First-principles data

At the HSE06 level, TiCr2 (Fd-3m) (remark: without LO-TO splitting) shows an ω_max(Γ) of 409 cm-1.